Q: What does r2SCAN give for BaYAgO3 in P21/m?
A: The field gradient Vzz (Ag) is -21.4 ×10²¹ V/m², the field gradient's asymmetry (Ag) is 0.05, the field gradient Vzz (Ba) is -25.8 ×10²¹ V/m², the field gradient's asymmetry (Ba) is 0.77, the quadrupole coupling size (Ba) is 147 MHz and the highest NQR line (Ba) is 80.5 MHz.

Q: What does r2SCAN+rVV10 give for BaTm$_{2}$S$_{4}$ in #62?
A: The field gradient Vzz (Ba) is 4.79 ×10²¹ V/m², the field gradient's asymmetry (Ba) is 0.65, the quadrupole coupling size (Ba) is 27.3 MHz and the highest NQR line (Ba) is 14.6 MHz.

Q: What does r2SCAN give for YRh6Ge4 in P-6m2?
A: The field gradient Vzz (Y) is -4.14 ×10²¹ V/m² and the field gradient's asymmetry (Y) is 0.00.

Q: What does r2SCAN give for Ba$_{2}$MgAg$_{7}$ in #115?
A: The field gradient Vzz (Ba) is 1.83 ×10²¹ V/m², the field gradient's asymmetry (Ba) is 0.52, the quadrupole coupling size (Ba) is 10.4 MHz, the highest NQR line (Ba) is 5.44 MHz, the field gradient Vzz (Mg) is 0.32 ×10²¹ V/m² and the field gradient's asymmetry (Mg) is 0.00.

Task: estimate the r2SCAN result for MgPd$_{8}$ in #139.
Answer: field gradient Vzz (Mg) -0.09 ×10²¹ V/m², field gradient's asymmetry (Mg) 0.00, quadrupole coupling size (Mg) 0.413 MHz and highest NQR line (Mg) 0.124 MHz

Task: estimate the r2SCAN+rVV10 result for Y4PtTe2S in P2/m.
Answer: field gradient Vzz (S) -1.07 ×10²¹ V/m², field gradient's asymmetry (S) 0.06, quadrupole coupling size (S) 1.80 MHz and highest NQR line (S) 0.899 MHz

Task: estimate the r2SCAN result for FeSb$_{4}$ in #20.
Answer: field gradient Vzz (Fe) -3.05 ×10²¹ V/m² and field gradient's asymmetry (Fe) 0.28

Q: What does r2SCAN give for Ti$_{3}$Ta$_{2}$B$_{6}$ in #65?
A: The field gradient Vzz (Ta) is 9.10 ×10²¹ V/m², the field gradient's asymmetry (Ta) is 0.93, the quadrupole coupling size (Ta) is 698 MHz and the highest NQR line (Ta) is 136 MHz.

Task: estimate the r2SCAN result for LaMnRuGe$_{2}$ in #119.
Answer: field gradient Vzz (La) -6.31 ×10²¹ V/m², field gradient's asymmetry (La) 0.00, quadrupole coupling size (La) 31.5 MHz, highest NQR line (La) 6.74 MHz, field gradient Vzz (Mn) 1.69 ×10²¹ V/m² and field gradient's asymmetry (Mn) 0.00

Q: What does r2SCAN+rVV10 give for Ca$_{2}$SnBi$_{2}$ in #194?
A: The field gradient Vzz (Ca) is 0.69 ×10²¹ V/m², the field gradient's asymmetry (Ca) is 0.00, the quadrupole coupling size (Ca) is 0.677 MHz, the highest NQR line (Ca) is 0.145 MHz, the field gradient Vzz (Sn) is 4.64 ×10²¹ V/m² and the field gradient's asymmetry (Sn) is 0.00.

Q: What does r2SCAN+rVV10 give for C$_{7}$H$_{12}$Ag$_{3}$N$_{3}$O$_{6}$S in #2?
A: The field gradient Vzz (S) is 1.63 ×10²¹ V/m², the field gradient's asymmetry (S) is 0.74, the quadrupole coupling size (S) is 2.73 MHz and the highest NQR line (S) is 1.48 MHz.

Q: What does r2SCAN give for La$_{2}$NBr$_{2}$F in #72?
A: The field gradient Vzz (F) is -1.14 ×10²¹ V/m² and the field gradient's asymmetry (F) is 0.13.